First-principles data

crystal; space group; functional; remark; result
Cs3Er3US8; R-3m; r2SCAN+rVV10; -; effective mass of holes in the a–b plane 10 m_e
cesium potassium calcium bromide Cs₂KCa₂Br₇; I4/mmm; r2SCAN+rVV10 shifted to the HSE06 gap; -; "long-wavelength limit of the optical refractive index n∞ 1.69; ε_inf 2.86; RI at 589 nm 1.72; optical birefringence (λ → ∞) 0.006; Δn at 589 nm 0.006; Abbe no. 35"
Ba2Mg6Ag3; P-62m; r2SCAN; -; "Re(ε) at 633 nm -13; optical dielectric constant (imaginary part, 633 nm) 9.1"
cesium plutonium selenide Cs₂Pu₃Se₆; C2/m; r2SCAN+rVV10; -; D(EF) 0.69 per eV per atom
MnZnTeSe; R3m; r2SCAN+rVV10; -; "Vzz at the Zn nucleus 0.085 ×10²¹ V/m²; asymmetry parameter η of the Zn EFG tensor 0.20; absolute value of eQV_zz/h at the zinc nucleus 0.252 MHz; maximum zinc nuclear quadrupole resonance (NQR) frequency 0.075 MHz; Vzz at the Mn nucleus 1.00 ×10²¹ V/m²; asymmetry parameter η of the Mn EFG tensor 0.23"
Co-Rh-Al compound CoRh₂Al₃; P4/mmm; r2SCAN; -; "normalized volume derivative of the magnetic moment, (V/M)(dM/dV) 2.54; bulk modulus of elasticity 203 GPa"
Sc-Zr-Au compound ScZrAu₂; P4/mmm; r2SCAN; -; "CIE 1976 lightness 69; CIELAB red-green coordinate a* 11; CIELAB yellow-blue coordinate b* 13; colour coordinate C* (CIELAB) 17"
Cr-Ru-Al compound CrRu₃Al₂; Cmmm; r2SCAN; -; bulk elastic modulus 229 GPa
Co-Ni compound Co₂Ni; C2/m; r2SCAN; metallic, and in good metals electrons carry most of the heat; "Pugh ratio (K/G) 2.42; P-wave velocity VP 6.15 km s⁻¹; speed of sound (transverse waves) 3.18 km s⁻¹; mean sound velocity vm 3.56 km s⁻¹; Debye temperature TD 482 K; κ_min 1.4 W/m-K"
potassium lanthanum neptunium oxide K₄LaNp₃O₁₂; C2/m; r2SCAN+U; -; net magnetic moment μ 0.00 μB per atom
sodium orthothiostannate (Na₄SnS₄); P4̄2₁c; r2SCAN; -; "average Bader volume of Na 10.2 Å³; average Bader volume of Sn 18.3 Å³; average Bader volume of S 38.6 Å³"
iron cobalt phosphide FeCoP₂; Pmc2₁; r2SCAN; -; "elastic constant C11 339 GPa; elastic constant C12 136 GPa; elastic constant C13 107 GPa; elastic constant C22 387 GPa; elastic constant C23 106 GPa; elastic constant C33 439 GPa"